Simulation summary

crystal & case & theory & WF [eV] \\
\hline
YZrAs & (100)-oriented film, with a thickness of about 8 Å, orientation given in the ordered crystal's own axes & HSE06 hybrid DFT & 3.65 \\
Zr4N5 & (100) film, about 11 Å thick, with O for the outermost N & SOGGA & 1.57 \\